compound & case & functional & remark & result \\
\hline
β-Si3N4(0001) with 6.0 NH2 and 6.0 NH per nm² & reaction N-H* + SnCl4 → N-SnCl3* + HCl (first ligand exchange), 1.50 nm² cell & transition-state theory on r2SCAN+rVV10 & this method missed its lab check on barriers & lg(r/s⁻¹) per vacant site for reaction from the gas phase at 200 °C and 1 Torr -1.7; lg(r/s⁻¹) per vacant site for reaction from the gas phase at 300 °C and 1 Torr -1.3; lg(r/s⁻¹) per vacant site for reaction from the gas phase at 400 °C and 1 Torr -1.1; log10 k for the surface reaction of the adsorbed reactant (k in s⁻¹, 100 °C) -5.2; log10 k for the surface reaction of the adsorbed reactant (k in s⁻¹, 200 °C) -1.6; log10 k for the surface reaction of the adsorbed reactant (k in s⁻¹, 300 °C) 0.8 \\
otherwise H-covered InN(0001) & reaction SiH2Cl2(g) + NH2* → NH(SiH2Cl)* + HCl(g) (exchange with a surface group; the two bonds swap partners) at a surface In atom, H on three top atoms in four, a neighbouring In bears H, 1.30 nm² cell & transition-state theory on rev-vdW-DF2//r2SCAN+rVV10 & not checked against measurements; a higher saddle may lie on the way; the products lie above the transition state; the saddle may be that of another motion; the surface rearranged as it relaxed & log rate (base 10, s⁻¹ per free site) with the gas at 1 Torr as the initial state, at 400 °C 2.8; log rate (base 10, s⁻¹ per free site) with the gas at 1 Torr as the initial state, at 550 °C 2.8; log rate (base 10, s⁻¹ per free site) with the gas at 1 Torr as the initial state, at 700 °C 2.8; log10 of the rate coefficient in s⁻¹ for the barrier crossing out of an intermediate at 400 °C 0.7; log10 of the rate coefficient in s⁻¹ for the barrier crossing out of an intermediate at 550 °C 3.1; log10 of the rate coefficient in s⁻¹ for the barrier crossing out of an intermediate at 700 °C 4.8 \\